First-principles data

ZnBaS$_{2}$ (#62), carriers: electrons by HSE06 -> minimum vertical separation between the two lowest conduction bands near the CBM (HSE06) 0.35 eV, minimum vertical separation between the two lowest conduction bands near the CBM (HSE06, up to 5 eV) 0.35 eV